First-principles data

B2 MnNi (#221), lattice parameters set to NiGa values
functional: PW91
near-Fermi-level density of states (DOS, window half-width ≈ 0.2 eV): 0.770 states/eV per atom
avg. Fermi velocity v_F: 3.223 10⁵ m/s
spin polarization ratio near the Fermi energy: -62.74 %
largest single-site spin moment (m_max): 3.492 Bohr magnetons

CoLa4NaO8 (#65)
functional: r2SCAN meta-GGA
largest single-site spin moment (m_max): 0.000 Bohr magnetons